## an O vacancy holding one H in amorphous InGaZnO4 (cooled at 3 K/ps), charge -1, with H bonded to In at 1.77 Å, In at 2.44 Å, and 2.47 Å from the nearest O
r2SCAN meta-GGA results
remark: a learned potential made the glass; this method's wavenumbers just missed their lab check
highest harmonic wavenumber of H: 1593 cm-1
Bader charge of H: -0.42 e